Computed values

Calculations on the Co_Ni substitutional defect at the Σ11 (113) symmetric [1-10]-tilt grain boundary in fluorite NiSi2 (substituting on the most open Ni site, one solute atom per 0.72 nm²) with DFT-r2SCAN (remark: not checked against measurements) yield a segregation energy E_seg (zero: solute substituting in bulk NiSi2, negative: bound) of 0.36 eV.